{"compound": "zinc-blende BP", "space_group": "F-43m", "method": "r2SCAN meta-GGA", "mean electron effective mass [m_e]": 0.30, "lab value": "electron mass 0.67 m_e (zincblende, 300 K)"}
{"compound": "orthorhombic B4 Cr3", "space_group": "Immm, no. 71", "system": "+1% equibiaxial strain in (001)", "method": "DFT (PBE)", "density of states within about 0.2 eV of the Fermi level [states/eV per atom]": 0.704, "energy relative to the unstrained cell [meV/atom]": 3.074, "mean in-plane stress, positive in tension [GPa]": 6.025}